Task: estimate the HSE06 on r2SCAN geometries result for a Ga atom (bonded to 5 O; 3.99 Å from the defect) at an O vacancy (charge 0; the missing O was bonded to 1 Ga and 2 Zn; nearest metals Ga at 1.5 Å, Zn at 1.6 Å, Zn at 2.0 Å, Zn at 3.5 Å and Zn at 3.6 Å) in amorphous oxide with a metal composition of In:Ga:Zn = 1:1:2 (remark: such values missed their lab check; a learned potential made the glass).
Answer: quadrupole coupling C_Q of ⁷¹Ga -22.0 MHz

Task: estimate the HSE06 on r2SCAN geometries result for an In atom (neighbours O at 2.05, 2.11, 2.15, 2.18 and 2.40 Å; nearest metal In at 2.99 Å; 2.79 Å from the defect) at an O vacancy holding two H (charge +1; as two H on metals; the missing O was bonded to 2 In and 1 Ga; nearest metals Ga at 1.7 Å, In at 2.1 Å, Zn at 3.1 Å, In at 3.3 Å and Zn at 3.3 Å) in amorphous oxide with a metal composition of In:Ga:Zn = 5:1:6 (remark: a learned potential made the glass; the structure isn't a minimum in HSE06; this method's Ga and In couplings were 30 to 70% too small in two measured radicals; the isotropic part lacks core polarization; this form is never the stable one in HSE06).
Answer: isotropic ¹¹⁵In hyperfine coupling -58.7 MHz, principal ¹¹⁵In hyperfine value (smallest in size) -56.6 MHz, principal ¹¹⁵In hyperfine value (middle in size) -57.8 MHz and principal ¹¹⁵In hyperfine value (largest in size) -61.7 MHz

Q: What does LAK on r2SCAN geometries give for a Ga atom (bonded to 4 O at 1.80 to 1.94 Å) in amorphous InGaZnO4 quenched at 270 K/ps (defect-free, quenched sample 3) (remark: such values missed their lab check; a learned potential made the glass)?
A: The quadrupole coupling C_Q of ⁷¹Ga is 20.7 MHz.

Task: estimate the r²SCAN result for Sn at the Cu(111)‖3C-SiC(111) coincidence interface, SiC being Si-terminated (one solute atom per 0.72 nm², matched at 13:9 surface cells, rotated by 13.9°, SiC strained by -1.4% and -1.4%) (remark: this method missed its lab check; an idealized interface, with no sites tried inside the SiC; the conductor would break within itself first; includes a transfer of charge that parted faces wouldn't have).
Answer: Rice-Wang change in the work of separation per solute atom (negative if embrittling) (solute on the SiC fracture surface) -1.68 eV and change in the work of separation per area (solute on the SiC fracture surface) -0.37 J/m²

Q: What does TASK on r2SCAN geometries give for SiGe (F-43m) with Sb on 0.926% of the Si sites (2.2×10²⁰ cm⁻³) (ordered alloy, periodic array of neutral dopants, at the undoped r2SCAN lattice, no spin-orbit coupling) (remark: the same calculation in HSE06 missed its lab check)?
A: The optical effective mass (undoped host with as many electrons in rigid bands) is 0.306 m_e and the unscreened plasma energy (undoped host with as many electrons in rigid bands) is 0.988 eV.

Task: estimate the GGA-PBEsol result for the point defect Sc_{i} in ScSi (space group Cmcm, #63) (remark: the same calculation in r2SCAN missed its lab check on diffusion in compounds).
Answer: migration barrier (along a) 0.81 eV, activation energy of diffusion, formation plus migration (along a, stoichiometric crystal at 300 °C) 6.27 eV, migration barrier (along b) 1.77 eV, activation energy of diffusion, formation plus migration (along b, stoichiometric crystal at 300 °C) 7.22 eV, migration barrier (along c) 0.85 eV and activation energy of diffusion, formation plus migration (along c, stoichiometric crystal at 300 °C) 6.30 eV

Q: What does r2SCAN+rVV10 give for the clean monoclinic HfO2(-111) surface (1.31 nm² cell)?
A: The highest occupied level of the slab's upper half (relative to vacuum) is -6.84 eV and the lowest unoccupied level of the slab's upper half (relative to vacuum) is -2.36 eV.

Task: estimate the r2SCAN on r2SCAN+rVV10 geometries result for a Si atom (in SiH3; bonded to 3 H, and to O of the surface) of reacted SiH4 (split into SiH3 (on O) and H (on Mo)) on Mo(110)-(2×1)-O (θ = 1/2, 3-fold hollow sites) (coverage 0.89 per nm²) (remark: other products may be lower).
Answer: Bader charge of Si (ground state) 2.75 e, Bader charge of Si (with the core hole, counting its charge) 2.03 e and adsorbate's gain of Bader electrons with the core hole (which overstates the charge transfer) 0.52

Q: What does rev-vdW-DF2//r2SCAN+rVV10 give for the reaction [C6H7N]* + Ru(tmm)(CO)3 → [C6H7N]Ru(tmm)(CO)2* + CO (Ru(tmm)(CO)3 = tricarbonyl(trimethylenemethane)ruthenium) at a full inhibitor layer of aniline (bound by aniline → aniline*; 1.8 per nm²) on bare Pt(111) surface (1.67 nm² cell) (remark: not checked against measurements)?
A: The reaction energy (from the separated reactants to the adsorbed products) is -1.44 eV.

Task: estimate the B2GP-PLYP-D3(BJ)//ωB97X-D3(BJ) result for the gas-phase dissociative electron attachment e⁻ + MoCp(OMe)2 → Mo(OMe)2 + Cp⁻ (remark: not checked against measurements; a ground state's spin is unsure).
Answer: thermochemical threshold energy at 0 K 1.88 eV

Task: estimate the r2SCAN ΔSCF on r2SCAN+rVV10 geometries result for a C atom (bonded to 3 H and C; C-C 1.52 Å; one of 2 alike) of intact adsorbed AlEt3 on bare Ru(0001) (coverage 0.99 per nm²) (remark: not checked against measurements; partly dissociated, with a bond stretched by over 18%).
Answer: core-level C 1s binding-energy shift (relative to C bonded to 3 H and C in gaseous AlEt3, after adding the adsorbate-free surface's work function) -0.95 eV, initial-state part of the C 1s shift (relative to C bonded to 3 H and C in gaseous AlEt3, after adding the adsorbate-free surface's work function) 1.66 eV and final-state (screening) part of the C 1s shift (relative to C bonded to 3 H and C in gaseous AlEt3, after adding the adsorbate-free surface's work function) -2.61 eV

Q: What does HSE give for oxygen vacancy (V_O) in amorphous indium gallium zinc oxide with In:Ga:Zn = 2:1:1 (171-atom sample no. 8, Fermi level at the conduction band minimum, against ½O2) (remark: a learned potential made the glass; not checked against measurements)?
A: The lowest formation energy plus long-range migration barrier (charge +2) is 3.27 eV.

Task: estimate the HSE result for a near-interface O vacancy in a-Al2O3/β-Ga2O3(-201) (0.8 Å into the β-Ga2O3 from interface 2, at a site bonded to 3 Ga) (remark: one site in one model; includes a wider rearrangement of the stack; this method missed its lab check; includes rebonding).
Answer: mass-weighted displacement ΔQ between the charge states (+2/0) 14.9 amu^½ Å

Q: What does HSE06-D3(BJ)//r2SCAN+rVV10 give for the etch step PF3(g) → F (on 3 Sr and 1 Ti) + PF2 (on 1 O and 2 Sr) (PF3 breaking its P-F bond) on pristine tetragonal SrTiO3(001) with SrO termination (1.21 nm² cell) (remark: not checked against measurements; the path starts from an adduct; the saddle covers only a later part of the step; the saddle covers only part of the step; the saddle may be that of another motion)?
A: The reverse barrier is 0.27 eV.

Task: estimate the harmonic transition-state theory on optB88-vdW//rev-vdW-DF2 result for bond scission in MoO2Br* yielding MoO2* + Br* on hexagonal MoSi2(10-11) terminated by Si atoms (remark: the same calculation in rev-vdW-DF2 missed its lab check on barriers).
Answer: log10 of the forward rate constant in s⁻¹ (200 °C) 6.1, log10 of the forward rate constant in s⁻¹ (300 °C) 7.2 and log10 of the forward rate constant in s⁻¹ (400 °C) 7.9

Q: What does r2SCAN-D4//ωB97X-D3(BJ) give for the reaction SeO2Cl2(g) + e⁻ → SeOCl2⁺(g) + O(g) + 2e⁻ (remark: not checked against measurements)?
A: The thermochemical threshold energy at 0 K is 13.06 eV.